Computed values

| crystal | symmetry | system | theory | remark | average hole effective mass (G0W0) [m0] |
|---|---|---|---|---|---|
| Er₂TeS₂ | #71 | start: r²SCAN, carriers: holes | G0W0@r2SCAN, with spin-orbit coupling where it matters, averaged at 300 K | without spin-orbit coupling | 0.43 |
| Zn₂OSe | #122 | start: r²SCAN, carriers: holes | G0W0@r2SCAN, with spin-orbit coupling where it matters, averaged at 300 K, over all directions | - | 1.70 |